Task: estimate the PBEsol ΔSCF on r²SCAN+rVV10 geometries result for an N atom (in C3H8N; bonded to 2 C, and to Si of the surface; accepting an H bond from O) of reacted Hf(NEtMe)4 (split into C6H16HfN2 (on O and Si) and 2 × C3H8N (on Si)) on dehydrated a-SiO2 (strained, exposed Si sites, 1.4 free OH nm⁻²) (adsorbed at a surface density of 0.69 × 10¹⁴ per cm²) (remark: not checked against measurements; one small patch, and a learned potential made the glass; the surface is metastable, as it has a lower form; other products may be lower).
Answer: XPS chemical shift of N 1s referenced to N bonded to 2 C and one Hf in TEMAHf vapor 1.31 eV